PBEsol predicts that LaAuSi (Pmmm) has an electronic density of states near the Fermi level (within about 0.2 eV) of 0.454 states/eV per atom, an isotropic shear modulus μ (Hill approximation) of 45.57 GPa, a VRH-averaged elastic modulus E of 118.0 GPa, an orientationally averaged unscreened plasma frequency of 3.368 eV, a directionally averaged resistivity–mean free path product of 21.62 10⁻¹⁶ Ω m² and a VRH Poisson's ratio of 0.295. r²SCAN predicts that MgY$_{2}$Co$_{2}$ (Immm) (at 1.5 GPa) has an electronic density of states near the Fermi level (within about 0.2 eV) of 0.504 states/eV per atom. HSE06 predicts that Ni$_{2}$S (Cmcm) (on the lattice of Ni2Se) has an electronic density of states near the Fermi level (within about 0.2 eV) of 0.490 states/eV per atom. rVV10 predicts that PNO$_{2}$H$_{6}$ (C2/m) has an electronic density of states near the Fermi level (within about 0.2 eV) of 0.526 states/eV per atom. HSE06 predicts that ZrRh (Pnma) has an electronic density of states near the Fermi level (within about 0.2 eV) of 0.295 states/eV per atom. r²SCAN gives TiPt$_{5}$P (P4/mmm) (on the lattice of ScPt5P) an electronic density of states near the Fermi level (within about 0.2 eV) of 0.575 states/eV per atom. HSE12 predicts that VCrC (P3m1) (on the lattice of HfCrC) has an electronic density of states near the Fermi level (within about 0.2 eV) of 0.604 states/eV per atom and an average band velocity magnitude at E$_{F}$ of 3.561 10⁵ m/s. mBEEF predicts that TiTaPtAl$_{5}$ (Pmm2) has an electronic density of states near the Fermi level (within about 0.2 eV) of 0.471 states/eV per atom. HSE06 gives Sr$_{4}$ZnIn (P4/mmm) (+1.2% uniaxial strain along [001]) an electronic density of states near the Fermi level (within about 0.2 eV) of 0.711 states/eV per atom, a strain energy per atom of 0.316 meV atom⁻¹ and a uniaxial tensile stress (negative in compression) of 0.273 GPa. revTPSS gives W$_{2}$RuNi (Pmm2) (+2% uniaxial strain along [001]) (remark: doubtful: the average over energy may be far from the value at the Fermi level itself, and can even change the other way) an electronic density of states near the Fermi level (within about 0.2 eV) of 0.947 states/eV per atom. optB86b-vdW predicts that MgPdInSn (P3m1) has an electronic density of states near the Fermi level (within about 0.2 eV) of 0.361 states/eV per atom and an average band velocity magnitude at E$_{F}$ of 8.366 10⁵ m/s. PBEsol gives NiCuIn (F$\bar{4}$3m) an electronic density of states near the Fermi level (within about 0.2 eV) of 0.523 states/eV per atom, an average band velocity magnitude at E$_{F}$ of 7.204 10⁵ m/s, an orientationally averaged unscreened plasma frequency of 7.039 eV and a directionally averaged resistivity–mean free path product of 7.763 10⁻¹⁶ Ω m². WC gives InGa$_{2}$AsSb$_{2}$ (P3m1) (-3.6% biaxial strain in the (0001) plane) an electronic density of states near the Fermi level (within about 0.2 eV) of 0.121 states/eV per atom. rVV10 predicts that VHf$_{2}$S$_{3}$Se$_{3}$ (P3m1) (on the lattice of VPt2S3Se3) has an electronic density of states near the Fermi level (within about 0.2 eV) of 0.333 states/eV per atom, a DOS spin polarization near E$_{F}$ of 62.02 % and a maximum local spin moment of 1.260 Bohr magnetons. r²SCAN gives HfV$_{3}$C$_{2}$N$_{2}$ (Pmmm) an electronic density of states near the Fermi level (within about 0.2 eV) of 0.557 states/eV per atom. SOGGA11 predicts that Sn$_{2}$Si$_{3}$ (R3m) (on the lattice of Ge2Si3) has an electronic density of states near the Fermi level (within about 0.2 eV) of 0.132 states/eV per atom. PBEsol gives In$_{3}$SbS$_{2}$ (Immm) (at 0.5 GPa) an electronic density of states near the Fermi level (within about 0.2 eV) of 0.303 states/eV per atom. optB86b-vdW predicts that Ta (tantalum) (Pm$\bar{3}$n) has an electronic density of states near the Fermi level (within about 0.2 eV) of 1.001 states/eV per atom. r2SCAN+rVV10 predicts that L12 PtNi3 (Pm-3m) (+1% biaxial strain in the (001) plane) has an electronic density of states near the Fermi level (within about 0.2 eV) of 1.223 states/eV per atom, an average band velocity magnitude at E$_{F}$ of 2.991 10⁵ m/s, a DOS spin polarization near E$_{F}$ of -74.53 %, a maximum local spin moment of 0.884 Bohr magnetons, a strain energy per atom of 2.303 meV atom⁻¹ and a ⟨σ$_{∥}$⟩ (tension positive) of 2.965 GPa. r²SCAN gives MgPt5 (Cmmm) (+0.75% uniaxial strain along [100]) an electronic density of states near the Fermi level (within about 0.2 eV) of 0.738 states/eV per atom. HSE06 gives SbTe$_{5}$ (P2/m) (remark: doubtful: the k-mesh, or the interpolation on it, may be too coarse) an electronic density of states near the Fermi level (within about 0.2 eV) of 0.368 states/eV per atom. PBEsol gives Pt$_{3}$Mg (Cmmm) an electronic density of states near the Fermi level (within about 0.2 eV) of 0.695 states/eV per atom, an average band velocity magnitude at E$_{F}$ of 5.312 10⁵ m/s, an isotropic shear modulus μ (Hill approximation) of 87.61 GPa, a VRH-averaged elastic modulus E of 231.4 GPa, an orientationally averaged unscreened plasma frequency of 7.161 eV and a directionally averaged resistivity–mean free path product of 6.456 10⁻¹⁶ Ω m². vdW-DF3-opt2 predicts that rock-salt indium monoselenide (+2.25% biaxial strain in the (001) plane, other dimensions held) has an electronic density of states near the Fermi level (within about 0.2 eV) of 0.520 states/eV per atom, an average band velocity magnitude at E$_{F}$ of 7.919 10⁵ m/s, a strain energy per atom of 9.173 meV atom⁻¹ and a ⟨σ$_{∥}$⟩ (tension positive) of 2.270 GPa. HSE06 predicts that Ca$_{3}$In$_{2}$Sn (Cmmm) (remark: doubtful) has an electronic density of states near the Fermi level (within about 0.2 eV) of 0.263 states/eV per atom. r2SCAN+SOC predicts that SnSi$_{3}$Ge$_{4}$ (P3m1) has an electronic density of states near the Fermi level (within about 0.2 eV) of 0.067 states/eV per atom. r²SCAN gives CoPt$_{4}$Ni (P4/mmm) (+1.5% uniaxial strain along [100]) an electronic density of states near the Fermi level (within about 0.2 eV) of 0.786 states/eV per atom, a DOS spin polarization near E$_{F}$ of -53.63 %, a maximum local spin moment of 2.238 Bohr magnetons, a strain energy per atom of 3.111 meV atom⁻¹ and a uniaxial tensile stress (negative in compression) of 4.458 GPa. HSE06 predicts that Zr2RuN3 (P-3m1) (on the lattice of Zr2NbN3) has an electronic density of states near the Fermi level (within about 0.2 eV) of 0.238 states/eV per atom. In the lab, Mn4N (Pm-3m) shows an ordered moment of 3.9 μB (for Mn, corner Mn site). PBEsol predicts that antiperovskite tetramanganese nitride has an electronic density of states near the Fermi level (within about 0.2 eV) of 0.957 states/eV per atom, a DOS spin polarization near E$_{F}$ of 60.20 % and a maximum local spin moment of 3.065 Bohr magnetons. WC predicts that Sr2Mg2PdPtSi4 (C222) has an electronic density of states near the Fermi level (within about 0.2 eV) of 0.332 states/eV per atom. HSE06 predicts that HfTiPt2W2 (Imm2) (on the lattice of HfTiNi2W2) has an electronic density of states near the Fermi level (within about 0.2 eV) of 0.540 states/eV per atom. HSE06 gives CaLaNi$_{2}$Si$_{4}$ (Amm2) (+2% biaxial strain in the (100) plane) an electronic density of states near the Fermi level (within about 0.2 eV) of 0.320 states/eV per atom, a strain energy per atom of 8.834 meV atom⁻¹ and a ⟨σ$_{∥}$⟩ (tension positive) of 3.762 GPa. TPSS gives MgY$_{3}$N (Pm$\bar{3}$m) an electronic density of states near the Fermi level (within about 0.2 eV) of 1.118 states/eV per atom.